| formula | theory | remark | Allen-Feldman thermal conductivity (100 K) [W/(m K)] | Allen-Feldman thermal conductivity (150 K) [W/(m K)] | Allen-Feldman thermal conductivity (200 K) [W/(m K)] | Allen-Feldman thermal conductivity (250 K) [W/(m K)] | Allen-Feldman thermal conductivity (400 K) [W/(m K)] | Allen-Feldman thermal conductivity (500 K) [W/(m K)] |
|---|---|---|---|---|---|---|---|---|
| La13.9Hf12.7Al10.9O62.5 glass | r²SCAN+rVV10 | a learned potential made the glass; this method failed its lab check; its conductivities tend to be low | 0.376 | 0.515 | 0.618 | 0.691 | 0.808 | 0.844 |